Computed values

| Compound | Symmetry | System | Functional | Remark | Result |
|---|---|---|---|---|---|
| Si(111), with one H on each top Si atom | - | etch step (*Si)GeH(OH)2 + HCl(g) → *SiH + GeHCl(OH)2(g) (HCl breaking the last Ge-Si back bond), 1.15 nm² cell | transition-state theory on HSE06-D3(BJ)//r2SCAN+rVV10 with a ωB97M-V cluster correction | r2SCAN+rVV10 missed its lab check on barriers | log10(r/s⁻¹) for barrier crossing per vacant site from the gas at 1 Torr and 25 °C -22.2; log10(r/s⁻¹) for barrier crossing per vacant site from the gas at 1 Torr and 250 °C -11.8; log10(r/s⁻¹) for barrier crossing per vacant site from the gas at 1 Torr and 600 °C -6.1; common logarithm of the rate coefficient in s⁻¹ for crossing the barrier from the adsorbed state at 25 °C -17.1; common logarithm of the rate coefficient in s⁻¹ for crossing the barrier from the adsorbed state at 250 °C -4.5; common logarithm of the rate coefficient in s⁻¹ for crossing the barrier from the adsorbed state at 600 °C 2.2 |
| NH3-assisted Ge-Si hydrolysis step in aqueous etching of SiGe (modeled by the Ge(SiH3)(OH)2-SiH3 cluster) | - | 3 further explicit waters, etchant at 1 mol/L, an alternative to the lowest path found, direct path with no adduct | LC-ωPBE-D3(BJ)/SMD//B3LYP-D4 | this method missed its lab check; ωB97M-V's barriers for Ge and SiGe are far above those from measured etch rates | maximum Gibbs energy rise from the reactants or any minimum to a later transition state at 25 °C 117.7 kJ mol⁻¹ |
| P_Si substitutional defect at the (110) twin boundary in MnP-type NiSi | - | one solute atom per 0.68 nm² | r2SCAN | not checked against measurements; the fracture surfaces are metastable | Rice-Wang change in work of separation per solute atom, solute left in its as-cleaved position (negative if embrittling) -0.70 eV; areal change in separation energy caused by the solute, with no solute rearrangement to other sites on the fracture surface -0.16 J/m^2; surface segregation energy from a substitutional site in bulk NiSi, solute left at its as-cleaved site (negative if bound) -0.80 eV |
| pristine W(110) | - | C atom (in C6H5CoO; bonded to H, 2 C and Co; one of 5 alike) of the adsorbed product of the step CoCp(CO)2 → Co(C5H5)(CO)* + CO*, coverage 0.88 per nm² | PBEsol ΔSCF on r2SCAN+rVV10 geometries | its lab check passed, but had no case like this; the product may have lower forms | C 1s core-level binding energy relative to E_F (calibrated against one experimental peak) 284.53 eV |
| gas-phase dissociation ZnMe(NEtMe)⁺ → Zn(NEtMe)⁺ + CH3 | - | - | ωB97M-V//ωB97X-D3(BJ) | not checked against measurements | dissociation energy at 0 K 3.22 eV |
| cubic Zr3Al | Pm-3m | 0.2 at.% excess Al | RPBE + dilute-defect thermodynamics | the same calculation in r2SCAN missed its lab check on diffusion in compounds; a lower path may exist | effective activation energy for divacancy-mediated diffusion at 300 °C (formation + migration) 6.00 eV |
| HfO2(-111) (monoclinic, hydroxylated, terminal OH 2.3/nm², bridging OH 2.3/nm²) | - | band of the wag of CH2 bonded to C and S (mixed with the rock of CH3 bonded to C; one mode per cell) at the reacting site after the step OH* + EtSH → SEt* + H2O, 1.3 nm² cell | PBEsol | such values missed their lab check in r2SCAN+rVV10; the product may have lower forms | harmonic vibrational wavenumber ν̃ 1219 cm-1 |
| InGaZnO4 | P2/m | Ag on Ga's site, Ga and Zn ordered in rows, charge +1, spin 1/2, about Cs symmetry, nucleus: Zn with 4 O at 1.95 to 1.99 Å, 1.99 Å from the atom with the most spin, mean of 2 alike | r2SCAN on HSE06 geometries | the isotropic part lacks core polarization | a_iso(⁶⁷Zn) -14.8 MHz; ⁶⁷Zn dipolar hyperfine coupling T (A∥ = a_iso + 2T) 3.05 MHz |
| NiAl | Pm-3m | Ti-Ti pair (Ti on Al's site), CsCl type structure, 108-site supercell | r2SCAN | not checked against measurements; may not be converged with the k-mesh | binding energy E_b in the most energetically favorable arrangement identified (positive values indicate attraction) 0.043 eV |
| model ruthenium native oxide, disordered RuO2 on Ru(0001), OH density 3.8 per nm² | - | HfCl4 adsorbed on a full inhibitor layer of (dimethylamino)trimethylsilane (bound by SiMe3(NMe2) + H* → SiC3H9* + C2H7N; 2.5 per nm²), less one molecule per cell,, 1.57 nm² cell | transition-state theory on optB88-vdW//r2SCAN+rVV10 | not checked against measurements; its electronic state is in doubt; one patch of a glass that a learned potential made; with estimated vibrations | k_B T² d ln k_des/dT for molecular desorption at 250 °C 2.29 eV; log10[k_des,mol (s⁻¹)] at 150 °C -8.6; log10[k_des,mol (s⁻¹)] at 250 °C -3.4; log10[k_des,mol (s⁻¹)] at 350 °C 0.2 |
| glassy SiO2 | - | reaction Si-O + CH3OH → Si-OCH3 + H-O of one molecule with one Si-O bond, at one 1.64 Å bond picked for a low transition state, with the attacked Si bonded to 4 O, and the leaving O to 2 Si at an angle of 128° to the bond | r2SCAN+rVV10 | this method missed its lab check on reaction energies; a learned potential made the glass | reaction free energy ΔG (T = 25 °C, p = 1 bar for each gas) -0.16 eV; reaction free energy ΔG (T = 400 °C, p = 1 bar for each gas) 0.47 eV; reaction free energy ΔG (T = 900 °C, p = 1 bar for each gas) 1.25 eV |
| layered hexagonal (held flat) AlN with Sc on 29.2% of the cation sites | - | stress-free, one quasi-random Al34Sc14N48 cell | LDA | not checked against measurements | energy referenced to the wurtzite polymorph 51.3 meV per formula unit |
| elementary step CH2C(O)CHC(CH2)O* → CH2C(O)CHC(CH)O* + H* on CO-covered Rh(111) with 6.0 preadsorbed CO per nm² | - | 1.01 nm² cell | optB88-vdW//rev-vdW-DF2 | not checked against measurements | ΔE of reaction with adsorbates at infinite separation 0.64 eV |
| Pt single atom + V_Te(top) + V_Te(bottom), same column, in free-standing 1H-MoTe2 monolayer | - | at its deepest site | r2SCAN+rVV10 | - | absolute out-of-plane displacement from the sheet mid-plane 0.00 Å; atoms-in-molecules (AIM) charge on Pt -0.83 e; Hirshfeld-partitioned spin magnetization on Pt 0.00 Bohr magnetons; total spin moment M_tot 0 Bohr magnetons; minimum Pt–Mo separation 2.40 Å |
| the gas-phase abstraction MoO2F2 + SiH3 → MoO2F + SiH3F | - | - | ωB97X-D3(BJ) | - | r(Mo–F) of the reacting bond in the first reactant 1.84 Å; Mayer bond order of the first reactant's reacting molybdenum–fluorine bond 0.82; Hirshfeld partial charge on the Mo atom of the first reactant 1.10 e |
| cubic IrAl | Pm-3m | O interstitial, most stable site, O next to 2 Al and 2 Ir | r2SCAN | the real crystal is probably full of vacancies, unlike this ideal one | partial charge on oxygen from Bader analysis -1.43 e; volume of the O atom's Bader basin 8.9 Å^3 |